When InGa3P2Sb2 (I-4m2) is calculated with WC (remark: doubtful: it includes the strain energy of another functional's geometry), the formation energy per atom is -0.14 eV per atom.
We ran DFT-r2SCAN on Al3Se2S (Immm, #71) and found that its formation energy per atom is -0.46 eV per atom.
We ran vdW-DF-cx on Mg3Pd4Sn2 (P-3m1, #164) (remark: doubtful: it includes the strain energy of another functional's geometry) and found that its formation energy per atom is -0.61 eV per atom.
When Y2CN2O2 (P63/mmc, #194) is calculated with DFT-r2SCAN, the formation energy per atom is -2.47 eV per atom.
When Sc6HfZrO2 (Cm) is calculated with WC (remark: doubtful: it includes the strain energy of another functional's geometry), the formation energy per atom is -1.28 eV per atom.
When NbCo6Ti5 (Cmmm, #65) is calculated with DFT-r2SCAN (remark: doubtful), the formation energy per atom is -0.37 eV per atom.
We ran PET-OMAD-S (machine-learned potential) on RbAgHgS2 (I-4m2, #119) and found that its formation energy per atom is -0.47 eV per atom.
When Mn2PtIn3 (P4/mmm, #123) is calculated with SOGGA, the formation energy per atom is 0.01 eV per atom.
When Sc8Au6InSn (C2/m, #12) is calculated with DFT-r2SCAN, the formation energy per atom is -0.80 eV per atom.
When Na2AlVO4 (P2/m, #10) is calculated with DFT-r2SCAN (remark: not the ground state), the formation energy per atom is -2.60 eV per atom.
We ran DFT-PBEsol on In5AlP5Sb (P3m1, #156) and found that its formation energy per atom is -0.19 eV per atom.
When Ba3SrO4 (Amm2, #38) is calculated with MACE-MPA-0 (machine-learned potential), the formation energy per atom is -2.61 eV per atom.
When Ca4Hf3RuO12 (P4/mmm, #123) is calculated with SevenNet-0 (machine-learned potential), the formation energy per atom is -2.88 eV per atom.
We ran WC on CoCuAl2 (I4/mmm, #139) and found that its formation energy per atom is -0.41 eV per atom.
When ZrPdAuTl (F-43m, #216) is calculated with DFT-PBEsol, the formation energy per atom is -0.42 eV per atom.
When Mg2IrZnO6 (R3, #146) is calculated with DFT-r2SCAN, the formation energy per atom is -1.77 eV per atom.
We ran PET-OMAD-S (machine-learned potential) on Ba2Ag2HfSe4S (Cm, #8) and found that its formation energy per atom is -1.27 eV per atom.
We ran DFT-HSE06 on Bi6Se5 (C2/m) and found that its formation energy per atom is -0.12 eV per atom.
When NaCaInF6 (P3, #143) is calculated with RPA@r2SCAN, the formation energy per atom is -3.25 eV per atom.
When PbHg4Se5 (I-4m2, #119) is calculated with AM05, the formation energy per atom is -0.32 eV per atom.
When ScCo2Ga2 (I4/mmm) is calculated with PET-OMat-S (machine-learned potential), the formation energy per atom is -0.31 eV per atom.
When C8H18N2O4 (C2/m) is calculated with DFT-PBEsol (remark: doubtful: it includes the strain energy of another functional's geometry), the formation energy per atom is -0.48 eV per atom.
We ran DFT-r2SCAN on Cu4MgHgSn2Se4Te4 (Amm2) and found that its formation energy per atom is -0.37 eV per atom.
We ran DFT-r2SCAN on CoPtAs (F-43m, #216) and found that its formation energy per atom is -0.10 eV per atom.
When La4Tl3 (R-3, #148) is calculated with PET-MAD-S 1.6 (machine-learned potential), the formation energy per atom is -0.50 eV per atom.
When Ti2CdI4 (C2/m, #12) is calculated with DFT (LDA) (remark: doubtful: it includes the strain energy of another functional's geometry), the formation energy per atom is -0.82 eV per atom.
When Nb2BiO6 (C2/m, #12) is calculated with OFR2 (remark: doubtful: it includes the strain energy of another functional's geometry), the formation energy per atom is -2.31 eV per atom.
When Pb2HfNbO6 (Fm-3m, #225) is calculated with DFT (LDA), the formation energy per atom is -2.64 eV per atom.
We ran DFT-r2SCAN on TaVGe (Imma) and found that its formation energy per atom is -0.28 eV per atom.
We ran DFT-PBEsol on ZnAsP (P3m1, #156) and found that its formation energy per atom is 0.09 eV per atom.
When Mn5CoSn6 (Immm, #71) is calculated with BEEF-vdW (remark: doubtful: it includes the strain energy of another functional's geometry), the formation energy per atom is 0.02 eV per atom.
We ran DFT-PBEsol on Ir3Pt4Cu (P4/mmm, #123) and found that its formation energy per atom is 0.06 eV per atom.